First-principles data

At the HSE06 on r2SCAN geometries level, heavily oxygen-doped AlSb (F-43m, 1.1×10²¹ dopant atoms/cm³ on 6.25% of the antimony sites) (periodic array of neutral dopants, at the undoped r2SCAN+rVV10 lattice, site symmetry 3m, no spin-orbit coupling) (remark: not checked against measurements) shows a total moment μ_tot per dopant of 1 Bohr magnetons, a magnetic moment of the oxygen atom of 0.04 Bohr magnetons and a spin moment on the atoms adjacent to O of 0.15 Bohr magnetons. According to LAK on r2SCAN geometries, GaP (F-43m) with C on 1.56% of the Ga sites (3.9×10²⁰ cm⁻³) (periodic array of neutral dopants, at the undoped r2SCAN lattice, no spin-orbit coupling) (remark: not checked against measurements) has a total moment μ_tot per dopant of 0.15 Bohr magnetons, a magnetic moment of the carbon atom of 0.02 Bohr magnetons and a spin moment on the atoms adjacent to C of 0.04 Bohr magnetons. According to HSE06 on r2SCAN geometries, F-43m SiGe containing 7.3×10²⁰ cm⁻³ of Mn_Si defects (3.12% of Si sites) (ordered alloy, periodic array of neutral dopants, at the undoped r2SCAN lattice, no spin-orbit coupling) (remark: not checked against measurements) has a total moment μ_tot per dopant of 3 Bohr magnetons, a magnetic moment of the manganese atom of 4.01 Bohr magnetons and a spin moment on the atoms adjacent to Mn of -0.52 Bohr magnetons. At the LAK on r2SCAN geometries level, AlN (P63mc) with Te on 2.78% of the N sites (1.3×10²¹ cm⁻³) (periodic array of neutral dopants, at the undoped r2SCAN lattice, site symmetry m, no spin-orbit coupling) (remark: not checked against measurements) shows a total moment μ_tot per dopant of 1 Bohr magnetons, a magnetic moment of the tellurium atom of 0.00 Bohr magnetons and a spin moment on the atoms adjacent to Te of 0.14 Bohr magnetons. According to TASK on r2SCAN geometries, AlAs (F-43m) with Ge on 1.56% of the As sites (3.4×10²⁰ cm⁻³) (periodic array of neutral dopants, at the undoped r2SCAN lattice, no spin-orbit coupling) (remark: not checked against measurements; its carriers are neither clearly free nor bound) has a total moment μ_tot per dopant of 0.44 Bohr magnetons, a magnetic moment of the germanium atom of 0.06 Bohr magnetons and a spin moment on the atoms adjacent to Ge of 0.03 Bohr magnetons. According to HSE06 on r2SCAN geometries, F-43m InSb containing 9.0×10²⁰ cm⁻³ of Ge_In defects (6.25% of In sites) (periodic array of neutral dopants, at the undoped r2SCAN+rVV10 lattice, no spin-orbit coupling) (remark: not checked against measurements; unreliable, as the coarse k-mesh may polarize the carriers falsely; its carriers are neither clearly free nor bound) has a total moment μ_tot per dopant of 0.50 Bohr magnetons, a magnetic moment of the germanium atom of 0.06 Bohr magnetons and a spin moment on the atoms adjacent to Ge of 0.19 Bohr magnetons.